DFT results

Within HISS, a peroxide defect formed by hole self-trapping (charge state +2) in a-InGaZnO4 (on atoms within a few Å of an O site at the top of the valence band, originally bonded to Zn at 1.97 Å, Ga at 1.99 Å, In at 2.13 Å, Zn at 2.16 Å, Fermi level at the conduction band minimum, against the perfect film) (remark: a learned potential made the glass; not checked against measurements, and a related check on crystals missed; one site in one model) is found to have a defect formation energy E^f[X^q] for q = +2 of 4.08 eV.
Within hybrid DFT (HSE06), chlorine incorporated in place of oxygen in an amorphous oxide of In, Ga and Zn in the atomic ratio 10:1:1 (O site originally coordinated by Ga (1.84 Å) and two In (2.04, 2.14 Å), E_F at the CBM, referenced to ½Cl2 and ½O2) (remark: a learned potential made the glass; not checked against measurements; one site in one model; the ion has left its site, so it's more like an interstitial near a neutral vacancy; includes a lasting rearrangement of the glass) is found to have a defect formation energy E^f[X^q] for q = -1 of 2.59 eV.